[rev-vdW-DF2] reaction MoO2Cl2(g) + 3/8 (CH3)2NNH2(g) → Mo(s) + 3/4 CO2(g) + 3/8 N2(g) + 2 HCl(g) + 1/2 H2O(g) (remark: this method missed its lab check, putting depositions too far uphill): electronic reaction energy = 1.35 eV, reaction free energy with each gas at 1 bar (200 °C) = -0.25 eV, reaction free energy with each gas at 1 bar (300 °C) = -0.54 eV, reaction free energy with each gas at 1 bar (400 °C) = -0.83 eV